Task: estimate the PBEsol+D3(BJ) result for a two-dimensional (2D) nanosheet of In2GaS4 (space group #156) (1L) (remark: doubtful).
Answer: work function 4.17 eV

Q: What does PBEsol give for the (11-20) surface plane of TaVC (space group #156) (7.5 Å thick film)?
A: The work function is 3.62 eV.

Task: estimate the PBE result for the (11-20) surface plane of WC-type MoP (6.5 Å thick film).
Answer: work function 4.56 eV

Task: estimate the PBEsol result for the (100) surface of Ti2CSi (space group Imm2) (4.4 Å film).
Answer: work function 4.29 eV

Q: What does PBEsol give for the (11-20) surface plane of CoNiSi4 (space group #166) (7.5 Å thick film)?
A: The work function is 5.03 eV.

Q: What does PBE give for a (110) film of TaC (about 9 Å thick, with Hf for the outermost Ta)?
A: The work function is 3.35 eV.

Task: estimate the PBE result for the (1 0 0) surface plane of W2Mo3 (space group #12) (19.4 Å thick film).
Answer: work function 4.10 eV

Q: What does PBE give for the (11-20) surface plane of TiS (space group #187) (6.4 Å thick film)?
A: The work function is 3.62 eV.